Simulation summary

- monoclinic Al5 As6 In1(010) surface in Cm, d_slab = 6.1 Å: revPBE CBM depth below vacuum 4.8 eV